DFT results

pristine Ir(111), ordered monolayer of the phosphonic acid C12H11O3P (R-PO(OH)2 → RPO3H* + ½ H2, R = biphenyl-4-yl), 4.49 molecules per nm², 2 per cell / rev-vdW-DF2 (remark: this kind of calculation missed its lab check) / monolayer thickness (from the uncoated surface's top atom to the molecules', not counting H): 11.4 Å
(111)-oriented germanium passivated with one hydrogen atom on each topmost atom, ordered monolayer of the alkyne C10H18 (Ge-H* + R-C≡CH → Ge-CH=CHR*, R = octyl), 4.81 molecules per nm², 2 per cell / rev-vdW-DF2 (remark: this kind of calculation missed its lab check) / monolayer thickness (from the uncoated surface's top atom to the molecules', not counting H): 11.3 Å
pristine Al(111), ordered monolayer of the alkyne C20H38 (R-C≡CH → RCC* + ½ H2, R = octadecyl), 3.63 molecules per nm², 1 per cell / rev-vdW-DF2 (remark: this kind of calculation missed its lab check) / monolayer thickness (from the uncoated surface's top atom to the molecules', not counting H): 17.5 Å
unpassivated θ-TaN(0001), Ta-terminated, ordered monolayer of the phosphonic acid C6H7O3P (R-PO(OH)2 → RPO3H* + ½ H2, R = phenyl), 3.84 molecules per nm², 2 per cell / rev-vdW-DF2 (remark: this kind of calculation missed its lab check; not every molecule is bonded to the surface; a ring has leant over, and binds through its carbons; a proton has passed between the heads, so the equation gives their average form) / monolayer thickness (from the uncoated surface's top atom to the molecules', not counting H): 5.6 Å